Calculated properties

At the r2SCAN level, Ca₃SeO₆ (space group No. 148) shows a C13 of 67.98 GPa, a C33 of 222.7 GPa, a C44 of 50.97 GPa, a VRH Poisson's ratio of 0.299, a polycrystalline P-wave velocity of 7.136 km s⁻¹ and a transverse acoustic velocity v_T in polycrystalline form of 3.824 km s⁻¹. According to PET-MAD-S 1.6 (machine-learned potential), SrNiS₃ (space group No. 194) has a minimum optical phonon frequency ω_min at the Γ point (imaginary modes negative) of 13.33 cm⁻¹. According to OFR2, POF (space group No. 92) has a computed band gap E_g of 2.36 eV. According to rev-vdW-DF2, FeTeCl₇ (space group No. 1) has a formation energy from the elements of -0.80 eV atom⁻¹. According to HSE06, SnCd₂ZnSe₄ (space group No. 1) has a computed minimum direct band gap of 1.975 eV. At the MVS level, Ga₄Fe₄N (space group No. 139) shows a computed band gap E_g of 0.00 eV. According to HISS, NiAlAsSe (space group No. 160) has a computed band gap E_g of 0.00 eV. According to r2SCAN, Cu2CoAl4 (space group P4/mmm) has a C33 of 215.8 GPa, a C44 of 97.17 GPa, a VRH Poisson's ratio of 0.265, a polycrystalline P-wave velocity of 6.758 km s⁻¹, a transverse acoustic velocity v_T in polycrystalline form of 3.823 km s⁻¹ and an elastic Debye temperature θ_D of 530.6 K. According to PBEsol, B3AlN4 (space group Amm2) (remark: without LO-TO splitting) has a highest optical phonon frequency at Γ of 1070 cm⁻¹. At the HSE06 level, Be2Zn5S4Se3 (space group R3m) shows a computed minimum direct band gap of 3.132 eV. At the optB88-vdW level, Ni2W2Si3Ge (space group P4mm) shows a computed band gap E_g of 0.00 eV. At the WC level, TaNb₂W₅ (space group No. 38) (remark: doubtful: it includes the strain energy of another functional's geometry) shows an E − E(I4/mmm ordering) of -2.867 meV per atom.